RPBE-D3//r2SCAN+rVV10 run on Cl2 adsorbed on hydroxylated α-Al2O3(0001), with 15.3 bridging OH per nm², coverage 0.73 per nm², intact (remark: not checked against measurements) finished: adsorption energy (negative if bound) = -0.60 eV
ωB97M-V//ωB97X-D3(BJ) run on gaseous SeO2Br2, name: dibromodioxoselenium finished: change in the anion's energy on relaxing from the neutral's geometry = -1.23 eV
harmonic transition-state theory on r2SCAN+rVV10//rev-vdW-DF2 run on CH₂C(CH)CH₂* → CH₂C(C)CH₂* + H* on Ru(0001) (remark: the same calculation in rev-vdW-DF2 missed its lab check on barriers) finished: log10 of the forward rate constant in s⁻¹ (200 °C) = 11.2, log10 of the forward rate constant in s⁻¹ (300 °C) = 11.6, log10 of the forward rate constant in s⁻¹ (400 °C) = 11.8, log10 of the backward rate constant in s⁻¹ (300 °C, per site at unit coverages) = 7.6
ωB97X-D3(BJ) run on the gas-phase ligand exchange Ir(C2H4)2Cp + Al(CH3)3 → Ir(C2H4)2(CH3) + Al(CH3)2Cp finished: Ir-C distance (new bond in the first product) = 1.99 Å, Ir-C Mayer bond order (new bond in the first product) = 1.10, Hirshfeld charge on the Ir in the first product = 0.24 e, Al-C distance (new bond in the second product) = 2.26 Å, Al-C Mayer bond order (new bond in the second product) = 1.88, Hirshfeld charge on the Al in the second product = 0.50 e
DD-PBE0 run on O interstitial in amorphous InGaZnO₄, at a site where it rests at charge 0 as a peroxide ion, with O bonded to Zn at 1.95 Å, Zn at 2.06 Å, and O bonded to Ga at 1.90 Å, In at 2.32 Å, Fermi level at the conduction band minimum, against ½O2 (remark: a learned potential made the glass; not checked against measurements, and a related check on crystals missed; one site in one model) finished: formation energy (charge 0) = 0.67 eV, formation energy (charge -2) = -1.59 eV
ωB97M-V//ωB97X-D3(BJ) run on gas-phase dissociation In(EtCp)Me2⁺ (rearranged) → InMe2⁺ + EtCp (remark: not checked against measurements) finished: dissociation energy at 0 K = 1.24 eV
rev-vdW-DF2//r2SCAN+rVV10 run on clean Cu(110) surface after uptake of 11.2 Br atoms/nm², reaction 1/2 Br2(g) → Br(surface), surface area of 0.72 nm² per cell (remark: r2SCAN+rVV10 missed its lab check; a rebuilt layer, which a real surface needn't reach) finished: mean reaction energy (from zero up to this coverage) = -1.49 eV, mean reaction energy (from 8.4 per nm² up to this coverage) = -0.64 eV
PBEsol run on elemental rhodium (Rh), nitrogen in an interstitial position, at the energy minimum of the migration path (remark: this method missed its lab check) finished: isotropic principal value of the elastic dipole (positive if it expands the crystal) = 15.1 eV
LAK run on Ta at Hf's lattice site in an m-HfO₂(001) stack between TaC(001) electrodes, 3.3 Å from the electrode's outer plane at interface 1, in the monoclinic HfO2, at a site bonded to 1 C + 5 O, 7.5×10¹³ per cm² (remark: one site in one model; the defect moves or rebonds away from this site; includes another atom's leaving its site; includes a wider rearrangement of the stack; another form of the defect shifts it differently; only its sign was checked against measurements) finished: shift of the electron barrier (positive if the effective work function rises) = 0.69 eV
r2SCAN+rVV10//rev-vdW-DF2 run on BN* + * → B* + N* on Co/Si-terminated CoSi(100), with * a surface site (remark: the same calculation in rev-vdW-DF2 missed its lab check; the saddle has no imaginary mode on a rigid slab; the slab's lower magnetic state isn't used) finished: activation barrier from the adsorbed reactant = 1.78 eV
ωB97M-V/SMD//B3LYP-D4 run on NH₃ attack on Si(OH)₃-F with Si–F cleavage in water, microsolvated by 3 extra waters, 1 mol/L etchant, associative route (remark: this method missed its lab check) finished: electronic energy of the reactant complex relative to the separated reactants = -57.2 kJ/mol, electronic energy of the first transition state relative to the separated reactants (Si-N forms) = -32.5 kJ/mol, electronic energy of the intermediate relative to the separated reactants (adduct) = -63.0 kJ/mol, electronic energy of the second transition state relative to the separated reactants (Si-F breaks) = -5.0 kJ/mol, electronic energy of the product complex relative to the separated reactants = -9.4 kJ/mol
PBEsol + Boltzmann transport with a constant mean free path run on NbNiP [Pnma, No. 62], r2SCAN-optimized geometry with lattice parameters b < a < c (remark: the same calculation in r2SCAN missed its lab check; the mean Hall coefficient's sign depends on the scattering that is assumed) finished: ordinary weak-field Hall coefficient at 295 K (negative if electron-like) (field along a) = 12.6 ×10⁻¹⁰ m³/C, ordinary weak-field Hall coefficient at 295 K (negative if electron-like) (field along b) = 10.5 ×10⁻¹⁰ m³/C, ordinary weak-field Hall coefficient at 295 K (negative if electron-like) (field along c) = -19.4 ×10⁻¹⁰ m³/C, ordinary weak-field Hall coefficient at 295 K (negative if electron-like) (averaged over directions) = 1.25 ×10⁻¹⁰ m³/C
r2SCAN+rVV10 run on HfO₂ in space group Pca2₁ (No. 29), (011) film, ε_biax = +3%, homogeneous ferroelectric switching with a tetragonal intermediate structure (remark: the tetragonal structure is distorted) finished: volume per cation site (at the transition state) = 34.46 Å³, computed band gap (at the transition state) = 5.15 eV
r2SCAN+rVV10 run on ZnEt2 adsorbed on fluorinated rutile TiO2(110), with 5.2 terminal F and 5.2 bridging F per nm², undissociated, 0.87 molecules/nm² (remark: the program warned about an electronic state; the gap nearly closes, so it's sensitive to the cell and method; the surface is metastable, as it has a lower form; at best metastable, as a reacted form is lower in r2SCAN+rVV10) finished: shortest bond from adsorbate Zn to surface F = 2.02 Å, largest change in Zn-C bond length on adsorption = 0.099 Å, largest change in C-C bond length on adsorption = -0.029 Å
r2SCAN+rVV10 run on N2O adsorbed on θ-TaN(0001), with a full layer of NH in the places of the next N, coverage 1.12 per nm², intact (remark: an idealized termination; at best metastable, as a reacted form is lower in r2SCAN+rVV10) finished: net Bader charge on the adsorbate = -0.02 e, work function change on adsorption = 0.00 eV
PW6B95-D3(BJ)//ωB97X-D3(BJ) run on the gas-phase reaction MoF6 + Si(NH2)4 → Mo(NHSi(NH2)3)F5 + HF, second reactant: a molecular model of an amino group; surface modeled: silicon nitride (remark: not checked against measurements) finished: reaction enthalpy at 298 K = -3.4 kJ/mol
PBE0-D3(BJ)/SMD//B3LYP-D4 run on cleavage of the Si–N bond in the silicon nitride model cluster SiF₃-N(SiH₃)₂ by aqueous OH⁻ in the presence of N(CH₃)₄⁺, with 3 extra waters treated explicitly, 1 mol L⁻¹ preassembled etchant, via an associative path other than the lowest path identified (remark: this method missed its lab check; rough, as a constrained structure stands in for a saddle; ωB97M-V's Si-N barriers are far below those from measured etch rates) finished: Gibbs energy barrier at 25 °C (largest rise from the reactants or any minimum reached first) = 78.6 kJ/mol
r2SCAN + T-matrix and Boltzmann transport run on 4H-carborundum, titanium atom occupying a carbon lattice site, 4H polytype, hexagonal C site, charge state +2, Ti relaxed off-center, resembling a vacancy-interstitial pair, free-carrier scattering neglected, directionally averaged (remark: this method missed its lab check on dopants that give free carriers; the defect's scattering is probably a little low) finished: lattice thermal conductivity at 300 K (1e17 defects/cm³) = 426 W/(m K), lattice thermal conductivity at 300 K (1e18 defects/cm³) = 408 W/(m K), lattice thermal conductivity at 300 K (1e19 defects/cm³) = 312 W/(m K), lattice thermal conductivity at 300 K (1e20 defects/cm³) = 157 W/(m K)
harmonic transition-state theory on rev-vdW-DF2 run on decomposition of the TiBr adsorbate to Ti and Br adatoms on aluminum-terminated Al₃Ti(110) (remark: this method missed its lab check on barriers; the program warned about an electronic state; the saddle has no imaginary mode on a rigid slab) finished: log10 of the forward rate constant in s⁻¹ (200 °C) = -0.3, log10 of the forward rate constant in s⁻¹ (300 °C) = 2.0, log10 of the forward rate constant in s⁻¹ (400 °C) = 3.5
PBEsol run on Mo substitution for Cu at the (101)[010] symmetric tilt GB in CuAl₂ (θ phase), one segregated atom for every 0.92 nm² of boundary (remark: not checked against measurements; a lower structure of the clean boundary exists) finished: Rice-Wang change in the work of separation per solute atom (negative if embrittling) (solute at its most stable site on either fracture surface) = 0.01 eV
r2SCAN+rVV10 with spin–orbit coupling run on O_N(inner) in freestanding 1L WSi₂N₄ (remark: such values missed their lab check) finished: transition level above valence band (+1/-1) = 1.57 eV, transition level below conduction band (+1/-1) = 0.65 eV, transition level relative to the vacuum level (+1/-1) = -3.64 eV
r²SCAN run on titanium monoaluminide (TiAl) [P4/mmm, No. 123], unsupported nanowire of diameter 0.76 nm with its axis along [110], made, indices of the four-atom cell, 8 atoms per repeat, as Al4Ti4 (remark: magnetic here, unlike the bulk, perhaps spuriously) finished: density of states at the Fermi level = 0.453 states/(eV atom)
rev-vdW-DF2 with HSE06 band edges run on diamond (carbon), phosphorus in an interstitial position, μi = μi(pure element) for every species (remark: a lower state may be missing; not checked against measurements) finished: formation energy with Fermi level in mid gap = 15.11 eV, most stable charge with Fermi level in mid gap = 0.00 e
r²SCAN run on V_OH defect (one H inside an O vacancy) in a-In-Ga-Zn-O with In:Ga:Zn = 1:1:2, H attached to both Ga (1.55 Å) and In (2.09 Å), 2.81 Å from the closest O, charge state q = -1 (remark: a learned potential made the glass; this method's wavenumbers just missed their lab check) finished: highest harmonic wavenumber of H = 1964 cm-1, Bader charge of H = -0.42 e
RPBE run on (314̄2) TB in WC (WC type) (remark: not checked against measurements) finished: work of separation = 3.88 J/m²
r²SCAN run on cobalt disilicide (CoSi₂) [Fm3̄m, No. 225], fluorite structure, equibiaxial tensile strain in the (111) plane, relaxed along the plane normal finished: volume change (at 0.8% biaxial strain) = 1.0 %, volume change (at 2% biaxial strain) = 2.6 %, volume change (at 4% biaxial strain) = 5.4 %
transition-state theory on r2SCAN+rVV10 run on amorphous Si2N2O with 1.7 NH2, 3.4 OH and 3.4 NH per nm², reaction O-H* + GeCl4 → O-GeCl3* + HCl, 1.18 nm² cell, gas at 10 Pa (remark: this method missed its lab check on sticking probabilities; includes a surface proton's move; its edge-sharing tetrahedra may be unusually reactive; one patch of a glass that a learned potential made; the adsorbed by-product has given its proton to another atom; the slab has a lower form; with estimated vibrations) finished: log10 of the net rate per site in s⁻¹, ignoring competing reactions (150 °C) = -1.6, log10 of the net rate per site in s⁻¹, ignoring competing reactions (250 °C) = -1.5, log10 of the net rate per site in s⁻¹, ignoring competing reactions (350 °C) = -1.4, log10 of the net rate per site in s⁻¹, ignoring competing reactions (450 °C) = -1.3
B3LYP-D4/C-PCM run on the second transition state in the aqueous cleavage of the Si-Si bond of Si(SiH3)(OH)2-SiH3 (a cluster model of silicon) by NH2O⁻, 3 further explicit waters, etchant at 1 mol/L, associative path; at this point: Si-Si breaks finished: Si-Si distance (bond to the leaving group) = 3.155 Å, magnitude of the imaginary frequency = 61 cm-1
HISS run on self-trapped holes (a peroxide at charge +2) in amorphous In-Ga oxide (In:Ga = 3:1), on atoms within a few Å of an O site at the top of the valence band, originally bonded to Ga at 1.81 Å, In at 2.08 Å, In at 2.09 Å (remark: a learned potential made the glass; not checked against measurements, and a related check on crystals missed; one site in one model) finished: transition level below conduction band (+2/0) = 1.70 eV, transition level above valence band (+2/0) = 1.52 eV
ωB97M-V//ωB97X-D3(BJ) run on reaction NbF₂(g) + e⁻ → NbF(g) + F⁻(g) (remark: not checked against measurements) finished: thermochemical threshold energy at 0 K = 3.25 eV
r2SCAN-D4//ωB97X-D3(BJ) run on dissociative attachment of a free electron to HfF₂Cl (gas phase, products HfF₂⁻ and Cl) (remark: not checked against measurements) finished: thermochemical threshold energy at 0 K = 4.52 eV
scalar-relativistic CCSD(T) run on isolated system of one neutral scandium atom and one neutral xenon atom, b = 0 trajectory on the lowest electronic state found, as a function of relative translational energy (remark: not checked against measurements) finished: distance of closest approach (at 1000 eV) = 0.614 Å, distance of closest approach (at 3000 eV) = 0.4252 Å